Calculated properties

formula; space group; case; theory; remark; result
HfMo2SiC4; P3m1, No. 156; -; r2SCAN meta-GGA; -; density of states N(E) averaged over approximately EF ± 0.2 eV 0.342 states/eV per atom
Pb5C4Ge; Cm, No. 8; -; SG4; -; density of states N(E) averaged over approximately EF ± 0.2 eV 0.106 states/eV per atom
HfZrZn2Cu2Al2; P-4m2; -; r2SCAN+SOC; -; density of states N(E) averaged over approximately EF ± 0.2 eV 0.282 states/eV per atom
SrAuGa3; I4mm, No. 107; -; r2SCAN meta-GGA; -; "density of states N(E) averaged over approximately EF ± 0.2 eV 0.327 states/eV per atom; ħω_p (directional average) 5.888 eV; Drude ħω_p (ab-plane component) 6.141 eV; unscreened plasma frequency along c 5.347 eV; directionally averaged resistivity–mean free path product 13.24 10⁻¹⁶ Ω m²; ρλ figure of merit for basal-plane transport 11.81 10⁻¹⁶ Ω m²"
Si3C; P3m1, No. 156; at 5 GPa; HISS; -; density of states N(E) averaged over approximately EF ± 0.2 eV 0.141 states/eV per atom
ScZrRh2; P4/mmm, No. 123; -; HSE06 hybrid DFT; -; density of states N(E) averaged over approximately EF ± 0.2 eV 0.580 states/eV per atom
YTa2Rh3; P4/mmm, No. 123; -; r2SCAN meta-GGA; -; density of states N(E) averaged over approximately EF ± 0.2 eV 0.905 states/eV per atom
LaPtAuIn; R3m, No. 160; -; HSE06 hybrid DFT; -; "density of states N(E) averaged over approximately EF ± 0.2 eV 0.479 states/eV per atom; mean Fermi speed 6.650 10⁵ m/s"
La3RuZn2; P4/mmm, No. 123; biaxially strained by -2.4% in the (001) plane, cell otherwise fixed; LAK; -; density of states N(E) averaged over approximately EF ± 0.2 eV 0.907 states/eV per atom
Pt4GeSi; P4mm, No. 99; -; HSE06 hybrid DFT; -; density of states N(E) averaged over approximately EF ± 0.2 eV 0.178 states/eV per atom
YCo2Ag; P4/mmm; on the lattice of ScCo2Ag; r2SCAN meta-GGA; -; "density of states N(E) averaged over approximately EF ± 0.2 eV 0.569 states/eV per atom; mean Fermi speed 3.271 10⁵ m/s; spin polarisation of the electronic states near the Fermi level -84.24 %; highest spin magnetic moment among all atomic sites 1.254 μB"
W2RuNi; Pmm2; -; DFT-LDA; -; "density of states N(E) averaged over approximately EF ± 0.2 eV 0.867 states/eV per atom; mean Fermi speed 3.702 10⁵ m/s"
Ti2Ru; P-3m1, No. 164; -; DFT-LDA; -; "density of states N(E) averaged over approximately EF ± 0.2 eV 1.475 states/eV per atom; highest spin magnetic moment among all atomic sites 0.000 μB"
Ta3W2Mo; P3m1, No. 156; -; HSE06 hybrid DFT; -; density of states N(E) averaged over approximately EF ± 0.2 eV 0.761 states/eV per atom
Ta2TiSi2C5; P3m1, No. 156; -; r2SCAN+SOC; -; density of states N(E) averaged over approximately EF ± 0.2 eV 0.288 states/eV per atom
Pb4SiGe3; R3m; on the lattice of Sn4SiGe3; DFT (PBEsol); -; density of states N(E) averaged over approximately EF ± 0.2 eV 0.279 states/eV per atom
Co2FePd5; I4/mmm, No. 139; -; WC; -; "density of states N(E) averaged over approximately EF ± 0.2 eV 0.974 states/eV per atom; spin polarisation of the electronic states near the Fermi level -71.66 %; highest spin magnetic moment among all atomic sites 3.236 μB"
Ba2Cd2In; Immm; -; r2SCAN meta-GGA; -; "density of states N(E) averaged over approximately EF ± 0.2 eV 0.734 states/eV per atom; ħω_p (directional average) 3.385 eV; directionally averaged resistivity–mean free path product 20.87 10⁻¹⁶ Ω m²"
Hf3SSe4Te; P3m1, No. 156; uniaxial strain ε = +0.5% along [11-20]; LDA+SOC; -; density of states N(E) averaged over approximately EF ± 0.2 eV 0.189 states/eV per atom
HfZnNiAl; P63mc; -; SOGGA; -; density of states N(E) averaged over approximately EF ± 0.2 eV 0.343 states/eV per atom
TiNiCuAl; F-43m, No. 216; -; r2SCAN+rVV10; -; "density of states N(E) averaged over approximately EF ± 0.2 eV 0.475 states/eV per atom; mean Fermi speed 3.301 10⁵ m/s; ħω_p (directional average) 3.316 eV; directionally averaged resistivity–mean free path product 16.06 10⁻¹⁶ Ω m²"
famatinite Cu3SbS4; I-42m; +1% uniaxial strain along [100]; r2SCAN meta-GGA; -; "density of states N(E) averaged over approximately EF ± 0.2 eV 0.151 states/eV per atom; E(ε) − E(0) 0.318 meV per atom; σ_uniaxial (tensile > 0) 0.507 GPa"
NbW3CN3; P-6m2, No. 187; -; BEEF-vdW; -; density of states N(E) averaged over approximately EF ± 0.2 eV 0.366 states/eV per atom
TiVTaS6; P3m1, No. 156; same cell size and shape as TiSnTaS6; BEEF-vdW; doubtful: it relaxed to a cell whose proportions differ from the given one's by over 8%; "density of states N(E) averaged over approximately EF ± 0.2 eV 0.489 states/eV per atom; spin polarisation of the electronic states near the Fermi level 42.08 %; highest spin magnetic moment among all atomic sites 1.217 μB"
WRh; Pmma, No. 51; -; SCAN+rVV10; -; "density of states N(E) averaged over approximately EF ± 0.2 eV 0.715 states/eV per atom; mean Fermi speed 5.141 10⁵ m/s"
NbIrCo2; P4/mmm; +0.8% biaxial strain in the (110) plane; N12; -; "density of states N(E) averaged over approximately EF ± 0.2 eV 0.843 states/eV per atom; mean Fermi speed 3.123 10⁵ m/s; ħω_p (directional average) 4.691 eV; directionally averaged resistivity–mean free path product 9.638 10⁻¹⁶ Ω m²; E(ε) − E(0) 2.162 meV per atom; average in-plane stress (tensile positive) 4.077 GPa"
Mg2Cu2Al; Immm, No. 71; -; r2SCAN+SOC; -; density of states N(E) averaged over approximately EF ± 0.2 eV 0.292 states/eV per atom
NbAsP; P4/nmm, No. 129; -; r2SCAN meta-GGA; -; "density of states N(E) averaged over approximately EF ± 0.2 eV 0.380 states/eV per atom; ħω_p (directional average) 4.689 eV; Drude ħω_p (ab-plane component) 5.194 eV; unscreened plasma frequency along c 3.467 eV; directionally averaged resistivity–mean free path product 13.46 10⁻¹⁶ Ω m²; ρλ figure of merit for basal-plane transport 11.26 10⁻¹⁶ Ω m²"
anti-CdCl2-type diyttrium carbide; -; +3% [11-20]/[1-100] shear strain; HSE06 hybrid DFT; -; "density of states N(E) averaged over approximately EF ± 0.2 eV 0.559 states/eV per atom; mean Fermi speed 2.313 10⁵ m/s; E(ε) − E(0) 3.802 meV per atom; shearing stress 1.759 GPa"
Mg3Rh2Cu; P4/mmm, No. 123; -; DFT-LDA; -; density of states N(E) averaged over approximately EF ± 0.2 eV 0.334 states/eV per atom
Sc2TiAlN; P4/mmm; -; LDA+SOC; -; density of states N(E) averaged over approximately EF ± 0.2 eV 0.676 states/eV per atom
NbPt3; Pm-3m; -; DFT (PBEsol); -; "density of states N(E) averaged over approximately EF ± 0.2 eV 1.341 states/eV per atom; mean Fermi speed 2.552 10⁵ m/s"